HSE06 run on Tl2PbBr4 (C2/m), -1.2% uniaxial strain along [100] finished: calculated energy band gap = 3.0 eV
r2SCAN run on tetragonal MnPt6In (P4/mmm), sheared by +3.6% between the [110] and [001] axes finished: calculated energy band gap = 0.0 eV
GW (G0W0 from PBE) run on RbCl (Fm-3m), on the lattice of KCl finished: calculated energy band gap = 8.2 eV; vs experiment: unstrained RbCl (rock salt, Fm-3m): band gap = 8.5 eV (mostly low-temperature values)
HSE06+D3(BJ) run on trigonal HfTi2S4Se2 (P-3m1) finished: calculated energy band gap = 0.5 eV
PBEsol run on 9R-ZnS finished: calculated energy band gap = 2.1 eV; vs experiment: ZnS (β, zincblende, F-43m): band gap = 3.84 eV
PBEsol+D3(BJ) run on orthorhombic MgCdHgSe3 (C2221) (remark: doubtful: this method may have relaxed the cell to another structure than the given one) finished: calculated energy band gap = 1.0 eV
r2SCANh run on cubic In2Ge2S7 (Fd-3m) (remark: doubtful: the run may have ended in a false, metastable or unconverged electronic or spin state) finished: calculated energy band gap = 0.2 eV
PBEsol run on In3GaAs2Sb2 (Amm2), +1% biaxial strain in the (010) plane finished: calculated energy band gap = 0.0 eV
HISS run on hexagonal V4ZnAlC2 (P-6m2), uniaxially strained by +1% along [1-100] finished: calculated energy band gap = 0.0 eV
vdW-DF-C09 run on monoclinic CoPdAu2Sn4 (C2/m), biaxially strained by -2.4% in the (100) plane finished: calculated energy band gap = 0.0 eV
HSE06+D3 run on monoclinic SeO2 (Cc) finished: calculated energy band gap = 4.6 eV
HSE06 run on trigonal ordered In0.5Al0.5P0.5Sb0.5 (P3m1) finished: calculated energy band gap = 0.6 eV
HSE06 run on Cu2HgSnSe2S2 (Fmm2), -0.8% biaxial strain in the (001) plane finished: calculated energy band gap = 0.6 eV
LAK run on SnGe4Se3Te2 (I4mm), +2% biaxial strain in the (110) plane finished: calculated energy band gap = 0.4 eV
HSE06+D3 run on trigonal Ti3PtS8 (P-3m1), in the unit cell of Hf3PtS8 finished: calculated energy band gap = 1.1 eV
HSE06 run on orthorhombic LuSiNO2 (Imma) finished: calculated energy band gap = 3.7 eV
HSE06 run on ordered W0.5Mo0.5S1.5Se0.5, two-dimensional (2D) nanosheet, uniaxially strained in-plane by +1%, normal to a shortest lattice vector finished: calculated energy band gap = 2.1 eV
WC run on monoclinic La4Co2ZnCd2 (Pm), biaxially strained by -3% in the (001) plane finished: calculated energy band gap = 0.0 eV
rVV10 run on triclinic C11H12FIN4O3 (P1), at p = 2 GPa finished: calculated energy band gap = 2.6 eV
r2SCAN run on Ta5Mo (Cmmm), at 12 GPa finished: calculated energy band gap = 0.0 eV
rev-vdW-DF2 run on trigonal ordered Mo0.25W0.75S1.75Te0.25 (P3m1) finished: calculated energy band gap = 0.4 eV
optB88-vdW run on PtSSe (P3m1), at 3 GPa finished: calculated energy band gap = 0.0 eV
HSE06 run on CsGeTaS5 (P-1), +1.2% biaxial strain in the (001) plane finished: calculated energy band gap = 1.9 eV; vs experiment: unstrained CsGeTaS5 (triclinic): band gap = 1.99 eV
HSEsol run on trigonal RuNi2Al3 (P-3m1), biaxially strained by +0.75% in the (11-20) plane finished: calculated energy band gap = 0.0 eV